{"formula": "one Ir atom on substrate-free monolayer 1H-WSe₂ with one vacant W site", "xc": "HSE06+rVV10 on r2SCAN+rVV10 geometries", "remark": "not checked against measurements; a trap on the path costs more to leave; from below, a trap on the path costs more to leave; leaving the opening costs more", "through-sheet diffusion barrier from above, starting at the landing site [eV]": 0.20, "activation energy for passing through the sheet from below, starting from the landing site [eV]": 0.20}
{"formula": "one Ag atom on free-standing monolayer 1H-WSe2 with two neighbouring empty Se columns", "xc": "RPBE on r2SCAN+rVV10 geometries", "remark": "not checked against measurements", "penetration barrier through the sheet from the landing site [eV]": 2.47}
{"formula": "one Bi atom on a free-standing pristine MoS₂ monolayer with the trigonal prismatic 1H structure", "xc": "r2SCAN+rVV10", "remark": "not checked against measurements; assumes that the spin changes freely", "penetration barrier through the sheet from the landing site [eV]": 7.66}
{"formula": "Ga single atom on freestanding 1H-MoS₂ (monolayer) with a 21.8° tilt grain boundary of 5-7 dislocation cores and Mo-Mo bonds", "xc": "RPBE on r2SCAN+rVV10 geometries", "remark": "not checked against measurements; assumes that the spin changes freely; leaving the opening costs more", "penetration barrier through the sheet from the landing site [eV]": 0.62}
{"formula": "lone Na atom on free-standing graphene with a divacancy edge-decorated by one H per rim atom (4 rim atoms)", "xc": "r2SCAN+rVV10", "remark": "not checked against measurements", "penetration barrier through the sheet from the landing site [eV]": 2.04}
{"formula": "one Al adatom on free-standing monolayer h-BN with a four-atom hole (one N and its three neighbours) whose 6 rim atoms each carry one H", "xc": "r2SCAN+rVV10", "remark": "not checked against measurements", "penetration barrier through the sheet from the landing site [eV]": 0.97}
{"formula": "Au single atom + V_Se(top) + V_Se(bottom), nearest pair, in free-standing 1T-PtSe₂ monolayer", "xc": "HSE06+rVV10 on r2SCAN+rVV10 geometries", "remark": "not checked against measurements; leaving the opening costs more", "penetration barrier through the sheet from the landing site [eV]": 2.06}
{"formula": "Ir on free-standing pristine 1L h-BN under +4% biaxial strain (tensile)", "xc": "r2SCAN+rVV10", "remark": "not checked against measurements", "penetration barrier through the sheet from the landing site [eV]": 3.49}
{"formula": "Ta adatom on free-standing 1H-WSe₂ monolayer with a WSe_3 vacancy cut from the upper face, one W removed with three of its Se neighbours", "xc": "rev-vdW-DF2 on r2SCAN+rVV10 geometries", "remark": "not checked against measurements; leaving the opening costs more", "through-sheet diffusion barrier from above, starting at the landing site [eV]": 0.01, "activation energy for passing through the sheet from below, starting from the landing site [eV]": 0.65}
{"formula": "one potassium atom on an unsupported hexagonal BN monolayer with a 21.8° tilt boundary of five- and seven-membered rings, with B-B bonds", "xc": "r2SCAN+rVV10", "remark": "not checked against measurements", "through-sheet diffusion barrier from above, starting at the landing site [eV]": 8.29, "activation energy for passing through the sheet from below, starting from the landing site [eV]": 8.25}
{"formula": "one Sb atom on free-standing monolayer h-BN with a divacancy", "xc": "rev-vdW-DF2 on r2SCAN+rVV10 geometries", "remark": "not checked against measurements; leaving the opening costs more", "penetration barrier through the sheet from the landing site [eV]": 1.49}
{"formula": "single Rh atom on freestanding 1H-phase NbS₂ monolayer with two S vacancies on opposite faces at nearest sites", "xc": "r2SCAN+rVV10 on rev-vdW-DF2 geometries", "remark": "not checked against measurements; noisy, as this method makes the sheet falsely magnetic", "penetration barrier through the sheet from the landing site [eV]": 1.69}
{"formula": "one In adatom on free-standing monolayer h-BN with a four-atom hole (one N and its three neighbours) whose 6 rim atoms each carry one H", "xc": "r2SCAN+rVV10", "remark": "not checked against measurements", "penetration barrier through the sheet from the landing site [eV]": 1.63}
{"formula": "lone rhodium atom on a free-standing one-layer 1H-WS₂ membrane with a top-side S vacancy dimer", "xc": "rev-vdW-DF2 on r2SCAN+rVV10 geometries", "remark": "not checked against measurements", "through-sheet diffusion barrier from above, starting at the landing site [eV]": 3.83, "activation energy for passing through the sheet from below, starting from the landing site [eV]": 1.90}
{"formula": "1H-WS₂ monolayer, free-standing, with one top-side S point vacancy and one Cs atom", "xc": "RPBE on r2SCAN+rVV10 geometries", "remark": "not checked against measurements", "through-sheet diffusion barrier from above, starting at the landing site [eV]": 13.69, "activation energy for passing through the sheet from below, starting from the landing site [eV]": 13.39}
{"formula": "one Mg atom on free-standing monolayer 1H-WSe2 with a vacancy of one W and three of its Se neighbours (cut from the upper face)", "xc": "rev-vdW-DF2 on r2SCAN+rVV10 geometries", "remark": "not checked against measurements; leaving the opening costs more", "through-sheet diffusion barrier from above, starting at the landing site [eV]": 0.40, "activation energy for passing through the sheet from below, starting from the landing site [eV]": 0.05}
{"formula": "one Li atom on free-standing monolayer 1H-MoS2 with two neighbouring empty S columns", "xc": "r2SCAN+rVV10", "remark": "not checked against measurements", "penetration barrier through the sheet from the landing site [eV]": 2.47}
{"formula": "single Au adatom on free-standing pristine graphene under 6% biaxial tensile strain", "xc": "r2SCAN+rVV10", "remark": "not checked against measurements", "penetration barrier through the sheet from the landing site [eV]": 7.70}
{"formula": "one Pd atom on free-standing monolayer 1H-MoTe2 with one Mo vacancy", "xc": "RPBE on r2SCAN+rVV10 geometries", "remark": "not checked against measurements; a trap on the path costs more to leave; leaving the opening costs more", "penetration barrier through the sheet from the landing site [eV]": 0.15}
{"formula": "single Cu atom on freestanding 1H-phase WS₂ monolayer with two S vacancies on opposite faces at nearest sites", "xc": "r2SCAN+rVV10", "remark": "not checked against measurements", "penetration barrier through the sheet from the landing site [eV]": 3.43}
{"formula": "one Rh atom on a freestanding ML h-BN membrane with a tetra-vacancy (N site and its three nearest-neighbour sites empty)", "xc": "r2SCAN+rVV10", "remark": "not checked against measurements; the atom falls into the opening, which then holds it; leaving the opening costs more", "penetration barrier through the sheet from the landing site [eV]": 0.00}
{"formula": "one Fe atom on free-standing pristine monolayer h-BN", "xc": "rev-vdW-DF2 on r2SCAN+rVV10 geometries", "remark": "not checked against measurements; assumes that the spin changes freely", "penetration barrier through the sheet from the landing site [eV]": 4.62}
{"formula": "one Ru atom on substrate-free monolayer 1H-WSe₂ with one vacant W site", "xc": "rev-vdW-DF2 on r2SCAN+rVV10 geometries", "remark": "not checked against measurements; the saddle is unconfirmed; a trap on the path costs more to leave; from below, a trap on the path costs more to leave; leaving the opening costs more", "through-sheet diffusion barrier from above, starting at the landing site [eV]": 0.34, "activation energy for passing through the sheet from below, starting from the landing site [eV]": 0.34}
{"formula": "Li/1T-ZrS₂ monolayer with one upper-face S monovacancy (one Li atom, no substrate)", "xc": "HSE06+rVV10 on r2SCAN+rVV10 geometries", "remark": "not checked against measurements", "through-sheet diffusion barrier from above, starting at the landing site [eV]": 2.04, "activation energy for passing through the sheet from below, starting from the landing site [eV]": 1.95}